DFT results

At the PBEsol level, RbKN6 (I422) shows an aggregate compressional wave velocity V<sub>P</sub> of 3.802 km s⁻¹, a polycrystalline transverse sound velocity of 2.114 km s⁻¹ and a θ<sub>D</sub>^el of 270.9 K.

At the BLYP level, Y replacing Ca in cubic perovskite rubidium calcium hydride (1/8 substitution) shows a substitutional energy of 0.9 eV.

According to PBEsol, LaPd<sub>2</sub>Sn<sub>2</sub> (#12) has an electronic density of states near the Fermi level (within about 0.2 eV) of 0.531 states/eV per atom.

According to HSE06, the (001) surface of Pt3Ge2Si2 (C2/m) (10.0 Å film) has a computed electronic band gap of 0.0 eV.